Computed values

Within harmonic transition-state theory on optB88-vdW//rev-vdW-DF2, the reaction Hf(N(CH3)2)Cp(NH)* + H* → HfCp(NH)* + HN(CH3)2* on Hf/N-terminated HfN(100) (remark: the same calculation in rev-vdW-DF2 missed its lab check on barriers) is found to have a log10 of the reverse rate constant in s⁻¹ at 300 °C, per site at unit coverages of 8.2.
Within transition-state theory on rev-vdW-DF2//r2SCAN+rVV10, the etch step F2(g) → F (on a further Ge and a further Si) + F (on the site's neighbour Si), with the surface's Ge-Si parted (the first reaction of F2 near the Ge-Si back bond of (*Ge)(*Si)(*SiF)GeF) on fluorine-passivated Si₀.₅Ge₀.₅(100)-2×1 surface with a single F bonded to every dimer atom (at a site with one Ge that starts bonded to F at 1.75, Si at 2.40, Si at 2.47 and Ge at 2.44 Å, 1.22 nm² cell) (remark: r2SCAN+rVV10 missed its lab check on barriers; another bond may react more easily; one random arrangement of the alloy; the saddle may be that of another motion) is found to have a common logarithm of the rate in s⁻¹ per empty site for crossing the barrier from the gas at 1 Torr and 25 °C of 4.7, a common logarithm of the rate in s⁻¹ per empty site for crossing the barrier from the gas at 1 Torr and 250 °C of 4.3 and a common logarithm of the rate in s⁻¹ per empty site for crossing the barrier from the gas at 1 Torr and 600 °C of 4.3.
Within HSE06 on r2SCAN geometries, an O vacancy holding one H (charge 0; with one electron trapped on metals) in amorphous In-Ga-Zn oxide (In:Ga:Zn = 5:1:6) (remark: not checked against measurements; a learned potential made the glass; such forms are almost never the stable ones; most sites may ionize in a larger cell; some sites aren't minima in HSE06; some sites have a separate and much higher structure than the next lower charge's) is found to have a mean overall electron spin resonance rms line width due to In, Ga and H hyperfine structure across 14 sites of 296.9 mT, a square root of the second central moment of the full In, Ga and H EPR hyperfine pattern, minimum over 14 sites of 21.4 mT, a largest overall EPR linewidth (standard deviation) from In, Ga and H hyperfine interactions across 14 sites of 771.9 mT and a 1σ scatter over 14 sites in the square root of the second central moment of the full ESR spectrum from In, Ga and H hyperfine splittings of 219.4 mT.
Within HSE06 on r2SCAN geometries, a Ga atom (bonded to 5 O; 3.33 Å from the defect) at an O vacancy (charge 0; the missing O was bonded to 3 In and 1 Zn; nearest metals Zn at 1.9 Å, In at 1.9 Å, In at 2.1 Å, In at 2.3 Å and Ga at 3.3 Å) in amorphous In-Ga-Zn-O (In:Ga:Zn = 2:1:3) (remark: such values missed their lab check; a learned potential made the glass) is found to have a ⁷¹Ga C_Q of 11.9 MHz.
A Rh_Zr center in monoclinic ZrO₂ (space group P2₁/c) (charge -2, spin 1/2, about C1 symmetry, nucleus: Rh with 5 O at 2.02 to 2.19 Å, part of the defect and with the most spin) was studied in DD-PBE0 on HSE06 geometries (remark: this charge is never the stable one), where its Voronoi spin population of the atom equals 0.810 electrons.
Within harmonic transition-state theory on r2SCAN+rVV10//rev-vdW-DF2, the reaction Al(N(CH3)3)* → Al* + N(CH3)3* on Al/Cu-terminated θ-CuAl2(101) (remark: the same calculation in rev-vdW-DF2 missed its lab check on barriers) is found to have a 200 °C forward rate constant, log10(k/s⁻¹) of 4.5, a 300 °C forward rate constant, log10(k/s⁻¹) of 6.0, a 400 °C forward rate constant, log10(k/s⁻¹) of 7.1 and a log10 of the reverse rate constant in s⁻¹ at 300 °C, per site at unit coverages of 6.7.
Co lattice sites left vacant at random in orthorhombic Co₂Si (space group Pnma) (starting from ferromagnetic order, with defects on 18% of cobalt positions, or 12.0 out of 100 sites in the crystal) was studied in PBEsol (remark: a cell changed shape, which a film might not allow), where its typical nearest-neighbour Si–Si separation equals 2.90 Å, its typical separation of Si from its nearest Co neighbour equals 2.24 Å and its typical nearest-neighbour Co–Co separation equals 2.42 Å.
Ca on Ga's site next to a vacancy of O in β-Ga2O3 (space group C2/m) (charge 0, spin 1/2, on the O site with 3 Ga at a mean 1.91 Å and the Ga site with 6 O at a mean 2.00 Å, about C1 symmetry, nucleus: O with 3 Ga at 1.83 to 1.96 Å, 3.26 Å from the atom with the most spin) was studied in PBEsol on HSE06 geometries (remark: this charge is never the stable one), where its ¹⁷O Fermi contact term equals -15.5 MHz, its anisotropic ¹⁷O hyperfine coupling constant b (A∥ = a + 2b) equals -1.85 MHz, its e²qQ/h for ¹⁷O equals 4.73 MHz and its Voronoi spin population of the atom equals 0.023 electrons.